Computed values

interstitial hydrogen near the interface between amorphous HfO2 and the underlying amorphous In2O3 (z = 0.9 Å into a-In2O3 (z = 0 at interface 1), nearest bonded atoms 1 O at q = +1 and 2 In at q = -1, ε_F = ε_VBM of a-In2O3, μ set by molecular H2) was studied in HISS (remark: one site in one model; its depth differs with its charge; not checked against measurements), where its defect formation energy in charge state -1 equals 4.40 eV.
The Te-vacancy pair (Te_As–V_In) in CuAu-I ordered In0.5Ga0.5As (In and Ga in alternate (001) planes (the real alloy is mostly random), charge -2, atom: Te with 2 Ga at 2.68 Å and 1 In at 2.81 Å, part of the defect) was studied in r²SCAN ΔSCF (remark: such values missed their lab check, which had only other elements; one k-point can split like atoms by about 0.3 eV), where its Te 3d core-level binding energy shift relative to substitutional Te on the As site in charge state +1 equals -0.99 eV, its Te 3d BE shift due to initial-state effects, relative to the Te-on-As defect at q = +1 equals -1.01 eV and its Te 3d XPS shift due to final-state effects (referenced to tellurium substituting for arsenic in the +1 charge state) equals 0.02 eV.
adsorbed AlHCl2 on Al/Ru-terminated RuAl(110) was studied in detailed balance with unit sticking on rev-vdW-DF2 (remark: this method missed its lab check on binding energies; some starts fell apart, so it may be short-lived), where its log10 k_des(200 °C) in s⁻¹ equals -13.7, its log10 k_des(300 °C) in s⁻¹ equals -8.5 and its log10 k_des(400 °C) in s⁻¹ equals -4.8.
Within RPBE, indium antimonide (InSb) (F-43m, cubic) (sheared along [11-2] on (111), cell otherwise free to relax) (remark: the same calculation in r2SCAN missed its lab check) is found to have an ideal shear strength (first maximum of the true stress) of 2.46 GPa.
Within RPBE-D3//r²SCAN+rVV10, HBr adsorbed on a bare GaP(110) slab (undissociated, 0.80 molecules/nm²) (remark: the same calculation in r2SCAN+rVV10 missed its lab check; at best metastable, as a reacted form is lower in r2SCAN+rVV10) is found to have an E_ads (negative for stable adsorption) of -0.33 eV.
The Hf-N pair (Hf_Al–N_i) in wurtzite aluminum nitride (P6_3mc, hexagonal) (energetically preferred configuration in each charge state) was studied in DD-r²SCAN (remark: not checked against measurements), where its lowest principal elastic dipole moment at charge +1 and E_F = E_v (positive sign: defect expands the lattice) equals 20.2 eV, its middle principal elastic dipole moment at charge +1, Fermi level at VBM (sign convention: positive expands the crystal) equals 21.6 eV and its largest principal value of the elastic dipole tensor in charge state +1 with the Fermi level at the VBM (positive for lattice expansion) equals 31.0 eV.
Si-N bond scission by aqueous H3PO4 in SiF3-NHSiH3 (a model cluster for Si3N4) (6 additional explicit H₂O, etchant at 1 mol L⁻¹, associative reaction path) was studied in r²SCAN-D4/SMD//B3LYP-D4 (remark: this method missed its lab check; the change with temperature is unreliable; ωB97M-V's Si-N barriers are far below those from measured etch rates), where its log10 of the reaction rate per bond in 1/s from the Eyring equation at 80 °C with 1 M etchant equals 6.7 and its log10 of the reaction rate per bond in 1/s from the Eyring equation at 160 °C with 1 M etchant equals 6.2.
the acid dissociation [Sr(C4H4O6)(H2O)6] ⇌ [Sr(C4H4O6)(OH)(H2O)5]⁻ + H⁺ in water (ligand, in any protonation state: L-tartrate) was studied in r²SCAN-D4/SMD//B3LYP-D4 with 12 explicit outer waters (remark: the same calculation in ωB97M-V/SMD missed its lab check; the method's mean absolute error on like measurements is 2.6 log units), where its pKa (25 °C) equals 10.1.
Vacancy-mediated Rh diffusion in gold (Au) (Fm-3m, cubic) (on the Au sublattice, in a pair with one Au vacancy) was studied in r2SCAN, where its rhodium Bader net charge in the minimum-energy state equals 0.15 e, its m_Rh, lowest-energy state equals 0 μB, its relaxation volume Ω_rel of the lowest-energy state equals -10.5 Å3 and its minimum Rh-Au distance in the ground state equals 2.87 Å.
Within LAK with a full core hole on r²SCAN geometries, an O atom (neighbours Ga at 1.84 Å (which has 5 O), Ga at 1.85 Å (4 O), In at 2.15 Å (6 O)) in a-InGaO (In:Ga = 1:2) (no defects, quench #7, broadening = 1 eV, energy calibrated to expt. ZnO peak) (remark: such values missed their lab check; a learned potential made the glass) is found to have an O K-edge XANES onset energy at σ = 0.25 Mb of 532.62 eV, a normalized first moment of the O K-edge XAS spectrum over 528–548 eV of 538.65 eV, a position of the 1st of 3 absorption peaks at the O K edge of 534.3 eV, an O K-edge XAS peak position (peak 2 of 3) of 537.7 eV and a position of the 3rd of 3 oxygen K-edge X-ray absorption peaks of 541.5 eV.
a single Cu adatom on Al(111) with Ta in a quarter of its top layer was studied in r²SCAN+rVV10 (remark: the added element's arrangement is assumed), where its nearest Al neighbor distance in the transition-state geometry of the most favorable hop equals 2.33 Å, its height h at the TS of the most favorable hop, above the top atom of the clean surface equals 1.62 Å and its unsigned Hirshfeld spin moment of the adatom in the transition state for the easiest hop equals 0.00 μB.
Within r²SCAN+rVV10, the reaction O-H* + AlCl3 → O-AlCl2* + HCl (first ligand exchange) on hydroxylated wz-ZnO ((10-10)) with surface densities of 3.0 terminal OH, 3.0 bridging OH and 3.0 H2O per nm² (1.34 nm² surface cell) (remark: not checked against measurements) is found to have a reaction energy ΔE, separated reactants → separated products, at the most favorable site found of -1.93 eV.